Task: estimate the HSE06+D3 result for monoclinic H7N3O3Sn (space group P21/c).
Answer: average of the 3 shortest interatomic distances from the Sn site 1.684 Å

Q: What does DFT-r2SCAN give for monoclinic Ba3Ga4Sn2 (space group C2/m)?
A: The average of the 3 shortest interatomic distances from the Sn site is 2.698 Å.